{"formula": "rhombohedral aluminium monoxycarbide", "sg": "R-3m", "case": "at 300 kelvin", "xc": "r2SCAN meta-GGA", "lattice thermal conductivity within one 100 nm grain (a) [W/(m K)]": 12, "lattice thermal conductivity within one 100 nm grain (b) [W/(m K)]": 12, "lattice thermal conductivity within one 100 nm grain (c) [W/(m K)]": 11}
{"formula": "triclinic FeVP2O8F2", "sg": "P-1", "xc": "r2SCAN+U and HSE06", "highest polar longitudinal frequency [cm-1]": 1241}
{"formula": "monoclinic VBa2O4", "sg": "P21/c", "xc": "r2SCAN+U and HSE06", "strongest infrared line [cm-1]": 653, "strongest infrared line's intensity [km/mol]": 1359, "total infrared intensity [km/mol]": 5727, "highest polar longitudinal frequency [cm-1]": 801}
{"formula": "tetragonal BiAl2As", "sg": "I-42d", "case": "at 600 kelvin", "xc": "r2SCAN+rVV10", "cubic forces at classical thermal displacements percent of harmonic": 24, "four phonon percent of heat carrying phonons scattering": 18, "tunnelling percent of conductivity": 1}
{"formula": "rhombohedral ScY3O6", "sg": "R-3", "xc": "r2SCAN meta-GGA", "mean on site force constant (Y) [N/m]": 257, "mean on site force constant (Sc) [N/m]": 254, "mean on site force constant (O) [N/m]": 171}
{"formula": "hexagonal CoLi8O6", "sg": "P63cm", "xc": "r2SCAN+U", "energy of formation [eV/atom]": -1.87}
{"formula": "trirutile-type lithium hexafluorogermanate", "case": "at 300 kelvin", "xc": "r2SCAN meta-GGA", "lattice thermal conductivity within one 100 nm grain (a) [W/(m K)]": 3.5, "lattice thermal conductivity within one 100 nm grain (b) [W/(m K)]": 3.5, "lattice thermal conductivity within one 100 nm grain (c) [W/(m K)]": 2.4}
{"formula": "CaAg2GeSe4", "sg": "I222", "case": "electrons", "xc": "HSE06+SOC", "highest power factor over relaxation time (300 K) [×10¹⁰ W/(m K² s)]": 6.3, "highest power factor over relaxation time (600 K) [×10¹⁰ W/(m K² s)]": 23, "highest power factor over relaxation time (900 K) [×10¹⁰ W/(m K² s)]": 36}
{"formula": "orthorhombic CdCu2SiTe2S2", "sg": "Fmm2", "xc": "r2SCAN meta-GGA", "highest polar longitudinal frequency [cm-1]": 462}
{"formula": "Sr3PbNiO6", "sg": "R-3c", "xc": "r2SCAN+U and HSE06", "electronic permittivity": 4.22, "ionic permittivity": 9.27, "refractive index": 2.05, "birefringence": 0.201, "reflectance below the gap": 0.119, "electronic polarisability [Å³ per formula unit]": 19.1}
{"formula": "tetragonal BaNdCuO5B", "sg": "P4bm", "case": "at 600 kelvin", "xc": "r2SCAN meta-GGA", "frequency below which heat is carried in 100 nm grains (50%) [cm-1]": 68, "frequency below which heat is carried in 100 nm grains (90%) [cm-1]": 416}
{"formula": "cubic LaSr3P3", "sg": "P213", "xc": "r2SCAN+rVV10", "mean on site force constant (Sr) [N/m]": 78, "mean on site force constant (La) [N/m]": 99, "mean on site force constant (P) [N/m]": 85}